Computed values

Calculations on Co2O6SnTi (space group R3) with revTPSS yield a magnetic moment per atom of 0.60 μ_B/atom.
With HSE12, we obtain for a (100)-oriented film of ClNiO3Sr2 (film thickness ~8 Å) a magnetic moment per atom of 0.14 μ_B/atom.